CSTe2Y4 (P2/m, #10) by r2SCAN => elastic constant (C44) 64.1 GPa, elastic constant (C55) 57.5 GPa, elastic constant (C66) 58.2 GPa, elastic constant (C15) -12.4 GPa, elastic constant (C25) 16.9 GPa, elastic constant (C35) -1.1 GPa
Pd3SrY2 (P4/mmm, #123) by r2SCAN => elastic constant (C11) 117 GPa, elastic constant (C12) 47.3 GPa, elastic constant (C13) 44.9 GPa, elastic constant (C33) 117 GPa, elastic constant (C44) 21.0 GPa, elastic constant (C66) 28.5 GPa
BaV4O8 (C2/m) by r2SCAN+U => elastic constant (C11) 194 GPa, elastic constant (C12) 69.2 GPa, elastic constant (C13) 29.9 GPa, elastic constant (C22) 163 GPa, elastic constant (C23) 28.8 GPa, elastic constant (C33) 124 GPa
Y6SnSe2S3 (C2/m) by r2SCAN => elastic constant (C44) 84.2 GPa, elastic constant (C55) 41.5 GPa, elastic constant (C66) 36.5 GPa, elastic constant (C15) 20.2 GPa, elastic constant (C25) -12.8 GPa, elastic constant (C35) -10.9 GPa
CaMnSi2O6 (C2/c) by r2SCAN+U => elastic constant (C11) 197 GPa, elastic constant (C12) 81.7 GPa, elastic constant (C13) 61.0 GPa, elastic constant (C22) 154 GPa, elastic constant (C23) 65.9 GPa, elastic constant (C33) 257 GPa
Cs8HfMo6O24 (C2/m, #12) by r2SCAN => elastic constant (C44) 6.4 GPa, elastic constant (C55) 15.3 GPa, elastic constant (C66) 6.2 GPa, elastic constant (C15) 8.5 GPa, elastic constant (C25) 0.2 GPa, elastic constant (C35) 0.6 GPa
AgCuMg4 (I422, #97) by r2SCAN => elastic constant (C11) 74.9 GPa, elastic constant (C12) 66.9 GPa, elastic constant (C13) 32.4 GPa, elastic constant (C33) 108 GPa, elastic constant (C44) 28.5 GPa, elastic constant (C66) 34.2 GPa
O4SbSc (P2_1/c, #14) by r2SCAN => elastic constant (C11) 307 GPa, elastic constant (C12) 154 GPa, elastic constant (C13) 128 GPa, elastic constant (C22) 254 GPa, elastic constant (C23) 142 GPa, elastic constant (C33) 368 GPa
C14H14CuN4O8 (P-1, #2) by r2SCAN+rVV10 => elastic constant (C45) 2.3 GPa, elastic constant (C46) -0.4 GPa, elastic constant (C56) -1.2 GPa
CoRu5Ta6 (C2/m, #12) by r2SCAN => elastic constant (C46) -2.4 GPa
La2Ag5Al5 (Pmmm) by r2SCAN => elastic constant (C44) 46.4 GPa, elastic constant (C55) 54.7 GPa, elastic constant (C66) 55.5 GPa
N2PS3Y6 (C2/m, #12) by r2SCAN => elastic constant (C46) -9.5 GPa
B10CaLa2O19 (C2, #5) by r2SCAN => elastic constant (C11) 217 GPa, elastic constant (C12) 66.8 GPa, elastic constant (C13) 70.4 GPa, elastic constant (C22) 253 GPa, elastic constant (C23) 53.2 GPa, elastic constant (C33) 229 GPa
schafarzikite-type MnO4Sb2 by r2SCAN+U => elastic constant (C11) 56.8 GPa, elastic constant (C12) 49.4 GPa, elastic constant (C13) 27.4 GPa, elastic constant (C33) 109 GPa, elastic constant (C44) 18.7 GPa, elastic constant (C66) 37.9 GPa
Al3NbRu4 (Pmmm, #47) by r2SCAN => elastic constant (C44) 119 GPa, elastic constant (C55) 122 GPa, elastic constant (C66) 112 GPa
Ag2BeS4Si (I-4, #82) by r2SCAN => elastic constant (C16) 0.5 GPa
AcAgOS (P4/nmm, #129) by r2SCAN => elastic constant (C11) 148 GPa, elastic constant (C12) 47.0 GPa, elastic constant (C13) 52.1 GPa, elastic constant (C33) 89.3 GPa, elastic constant (C44) 33.0 GPa, elastic constant (C66) 42.4 GPa
La5YS6 (C2/m) by r2SCAN => elastic constant (C46) 30.5 GPa
As4NiPt (P2_1/c, #14) by r2SCAN => elastic constant (C11) 304 GPa, elastic constant (C12) 53.0 GPa, elastic constant (C13) 54.0 GPa, elastic constant (C22) 300 GPa, elastic constant (C23) 52.9 GPa, elastic constant (C33) 301 GPa
Gd5Bi3 (P63/mcm) by r2SCAN+rVV10 => elastic constant (C11) 113 GPa, elastic constant (C12) 49.6 GPa, elastic constant (C13) 25.6 GPa, elastic constant (C33) 114 GPa, elastic constant (C44) 22.3 GPa
C6H9ClCuN2O4 (P-1) by r2SCAN+rVV10 => elastic constant (C44) 22.7 GPa, elastic constant (C55) 11.9 GPa, elastic constant (C66) 13.4 GPa, elastic constant (C14) 4.5 GPa, elastic constant (C15) 2.5 GPa, elastic constant (C16) 2.0 GPa
CaP (P-6m2, #187) by r2SCAN => elastic constant (C11) 112 GPa, elastic constant (C12) 46.7 GPa, elastic constant (C13) 13.4 GPa, elastic constant (C33) 112 GPa, elastic constant (C44) 28.6 GPa
Th2S3-type Ti2O3 (Pnma) by r2SCAN+U => elastic constant (C11) 454 GPa, elastic constant (C12) 81.0 GPa, elastic constant (C13) 151 GPa, elastic constant (C22) 378 GPa, elastic constant (C23) 118 GPa, elastic constant (C33) 362 GPa
AgSc3Zr2 (P4/mmm, #123) by r2SCAN => elastic constant (C11) 128 GPa, elastic constant (C12) 37.2 GPa, elastic constant (C13) 60.1 GPa, elastic constant (C33) 101 GPa, elastic constant (C44) 47.7 GPa, elastic constant (C66) 20.2 GPa
Ba2Bi4CaIn2 (C2/m, #12) by r2SCAN+rVV10 => elastic constant (C44) 20.0 GPa, elastic constant (C55) 20.1 GPa, elastic constant (C66) 20.9 GPa, elastic constant (C15) 3.3 GPa, elastic constant (C25) -4.1 GPa, elastic constant (C35) 0.6 GPa
HfP2S7 (Fddd) by r2SCAN+rVV10 => elastic constant (C11) 23.5 GPa, elastic constant (C12) 13.6 GPa, elastic constant (C13) 4.8 GPa, elastic constant (C22) 39.8 GPa, elastic constant (C23) 7.9 GPa, elastic constant (C33) 76.8 GPa
Ag6F12Ge (R-3, #148) by r2SCAN => elastic constant (C15) -1.3 GPa
AsFeNTh (P4/nmm, #129) by r2SCAN => elastic constant (C11) 199 GPa, elastic constant (C12) 64.1 GPa, elastic constant (C13) 57.8 GPa, elastic constant (C33) 101 GPa, elastic constant (C44) 37.2 GPa, elastic constant (C66) 86.3 GPa
GaIrSc4Zn2 (R-3m, #166) by r2SCAN => elastic constant (C11) 187 GPa, elastic constant (C12) 67.9 GPa, elastic constant (C13) 49.8 GPa, elastic constant (C33) 216 GPa, elastic constant (C44) 50.2 GPa, elastic constant (C14) -22.7 GPa
Ca6CoN5 (P63/mcm) by r2SCAN => elastic constant (C11) 157 GPa, elastic constant (C12) 60.1 GPa, elastic constant (C13) 36.1 GPa, elastic constant (C33) 167 GPa, elastic constant (C44) 24.6 GPa
La2Pt4B (P21/m) by r2SCAN (remark: elastically unstable) => elastic constant (C11) 150 GPa, elastic constant (C12) 111 GPa, elastic constant (C13) 104 GPa, elastic constant (C22) 144 GPa, elastic constant (C23) 92.5 GPa, elastic constant (C33) 194 GPa
IrNi2Ta (Amm2, #38) by r2SCAN => elastic constant (C11) 485 GPa, elastic constant (C12) 168 GPa, elastic constant (C13) 179 GPa, elastic constant (C22) 459 GPa, elastic constant (C23) 196 GPa, elastic constant (C33) 456 GPa